Simulation summary

crystal; symmetry; case; theory; remark; result
GaP, doped with 10^17 cm⁻³ Mg, grown at 900 °C with anion share 0; -; -; VASP (PBEsol); an upper limit; log10 of the compensating charge per cm³ 12
Lu3AcIr4; P4/mmm; (001) surface, another cut; r²SCAN; -; surface energy 2.00 J/m²
Er2CdS4 spinel; -; -; r²SCAN; 4f moments left out; net magnetic moment 0.00 μB per atom
AcRh3B; Pm-3m; -; r²SCAN+rVV10; -; calculated band gap 0.00 eV